Simulation summary

- Hf₃TaBe₄Ge₄ (space group No. 187): r2SCAN meta-GGA volume per atom 14.3 Å^3/atom
- PdSnSe (space group Pca21): vdW-DF3-opt2 volume per atom 21.1 Å^3/atom
- Al2Si3C2 (space group Imma): r2SCAN meta-GGA volume per atom 13.6 Å^3/atom
- Pb₂CdMnS₂Br₄ (space group No. 12): r2SCAN+U+rVV10 volume per atom 26.5 Å^3/atom